Computed values

substitutional Mo on the Cu sublattice at the (211) twin boundary in θ-CuAl₂, solute on the Cu site 3.1 Å away from the interface plane, boundary area of 0.74 nm² per solute atom by r²SCAN (remark: not checked against measurements) → energy change on moving the solute from a substitutional site in bulk CuAl₂ to the segregation site -0.29 eV